Computed values

Calculations on rhombohedral ScInSe₂ [R3m] with r2SCAN+SOC (remark: The undoped crystal's own electrons and holes change the coefficient by 10 μV/K or more up to 10¹⁹ per cm³ at 300 K, up to 10¹⁹ at 600 K and up to 10²⁰ at 900 K, and the second set's often at heavier doping and lower temperature too. Those values, of which some even have their sign reversed, hang on the gap, and on giving electrons and holes the same relaxation time. r2SCAN usually makes a gap too narrow. HSE06 gives these bands a gap of 0.36 eV) yield a undoped conductivity over relaxation time (a, 300 K) of 0.36 ×10¹⁸ per Ω m s, a undoped conductivity over relaxation time (a, 600 K) of 1.7 ×10¹⁸ per Ω m s, a undoped conductivity over relaxation time (a, 900 K) of 3.6 ×10¹⁸ per Ω m s, a undoped conductivity over relaxation time (c, 300 K) of 0.95 ×10¹⁸ per Ω m s, a undoped conductivity over relaxation time (c, 600 K) of 4.2 ×10¹⁸ per Ω m s and a undoped conductivity over relaxation time (c, 900 K) of 8.5 ×10¹⁸ per Ω m s.
With HSE06+SOC, we obtain for Sr4SbAsO [I4mm] a undoped conductivity over relaxation time (a, 900 K) of 0.00033 ×10¹⁸ per Ω m s and a undoped conductivity over relaxation time (c, 900 K) of 6.1e-05 ×10¹⁸ per Ω m s.
Calculations on monoclinic Sr₆Se₅ [C2/m] with r2SCAN+SOC (remark: The undoped crystal's own electrons and holes change the coefficient by 10 μV/K or more up to 10¹⁸ per cm³ at 300 K, up to 10²⁰ at 600 K and up to 10²⁰ at 900 K, and the second set's often at heavier doping and lower temperature too. Those values, of which some even have their sign reversed, hang on the gap, and on giving electrons and holes the same relaxation time. r2SCAN usually makes a gap too narrow. HSE06 gives these bands a gap of 0.71 eV) yield a undoped conductivity over relaxation time (third, 300 K) of 0.0018 ×10¹⁸ per Ω m s, a undoped conductivity over relaxation time (third, 600 K) of 0.28 ×10¹⁸ per Ω m s and a undoped conductivity over relaxation time (third, 900 K) of 1.7 ×10¹⁸ per Ω m s.
Calculations on trigonal CaMg₂As₂ [P-3m1] with r2SCAN+SOC yield a undoped conductivity over relaxation time (900 K) of 0.00046 ×10¹⁸ per Ω m s.